Task: estimate the DFT-r2SCAN result for NiPtCu (space group I4mm, No. 107).
Answer: reflectivity for light of wavelength 450 nm 58 %, reflectivity for light of wavelength 550 nm 69 %, reflectivity for light of wavelength 633 nm 68 % and reflectivity for light of wavelength 650 nm 68 %

Task: estimate the DFT-r2SCAN result for Y₅Rh₂Te (space group I4/mcm, No. 140).
Answer: reflectivity for light of wavelength 450 nm 44 %, reflectivity for light of wavelength 550 nm 46 %, reflectivity for light of wavelength 633 nm 49 % and reflectivity for light of wavelength 650 nm 49 %

Task: estimate the DFT-r2SCAN result for Ni2GeTe (space group Pmmn).
Answer: reflectivity for light of wavelength 450 nm 37 %, reflectivity for light of wavelength 550 nm 56 %, reflectivity for light of wavelength 633 nm 63 % and reflectivity for light of wavelength 650 nm 64 %

Task: estimate the DFT-r2SCAN result for ScZr3N (space group Pm-3m).
Answer: reflectivity for light of wavelength 450 nm 50 %, reflectivity for light of wavelength 550 nm 43 %, reflectivity for light of wavelength 633 nm 45 % and reflectivity for light of wavelength 650 nm 44 %

Task: estimate the DFT-r2SCAN result for lacunar spinel GaV₄S₈ (space group F-43m, No. 216).
Answer: reflectivity for light of wavelength 450 nm 37 %, reflectivity for light of wavelength 550 nm 34 %, reflectivity for light of wavelength 633 nm 35 % and reflectivity for light of wavelength 650 nm 39 %

Task: estimate the DFT-r2SCAN result for Rh₆CuGa₅ (space group Cmmm, No. 65).
Answer: reflectivity for light of wavelength 450 nm 49 %, reflectivity for light of wavelength 550 nm 49 %, reflectivity for light of wavelength 633 nm 50 % and reflectivity for light of wavelength 650 nm 50 %

Task: estimate the DFT-r2SCAN result for Li₄Mg₂HgGa (space group P-4m2, No. 115).
Answer: reflectivity for light of wavelength 450 nm 62 %, reflectivity for light of wavelength 550 nm 29 %, reflectivity for light of wavelength 633 nm 63 % and reflectivity for light of wavelength 650 nm 71 %

Q: What does DFT-r2SCAN give for Sr4Au3In (space group Pmm2)?
A: The reflectivity for light of wavelength 450 nm is 38 %, the reflectivity for light of wavelength 550 nm is 52 %, the reflectivity for light of wavelength 633 nm is 58 % and the reflectivity for light of wavelength 650 nm is 60 %.